DFT results

Compound, Symmetry, Method, Ratio of absorption cross-section to particle volume for a small sphere suspended in water at wavelengths of 400 to 700 nm [μm²/μm³], Ratio of absorption cross-section to particle volume for a small sphere suspended in water at wavelengths of 700 to 1350 nm [μm²/μm³]
tetragonal Y2Pt3GeSi4, P-4m2, DFT (r2SCAN), 14, 5.9
MgPd6As, P4/mmm, DFT (r2SCAN), 12, 3.8
cubic PdCuAuZn, F-43m, DFT (r2SCAN), 31, 2.8
HfRuGa5, P4/mmm, DFT (r2SCAN), 15, 6.9